Q: What does HSE06 hybrid DFT give for the H–N complex (H_i–N_O) in o-hafnia (Pca21) (charge -1, spin 1/2, on the O site with 3 Hf at a mean 2.10 Å, about C1 symmetry, nucleus: Hf with 7 O at 2.07 to 2.39 Å, 3.21 Å from the atom with the most spin) (remark: hardly checked against measurements for such a metal; this charge is never the stable one; the electron may be partly the host's own; the orbital term is left out, and may be large; the isotropic part lacks core polarization)?
A: The principal component of A(¹⁷⁷Hf) with the smallest absolute value is 2.19 MHz, the intermediate-magnitude principal value of the ¹⁷⁷Hf hyperfine tensor is -12.0 MHz and the ¹⁷⁷Hf principal hyperfine coupling constant (largest in magnitude) is -17.1 MHz.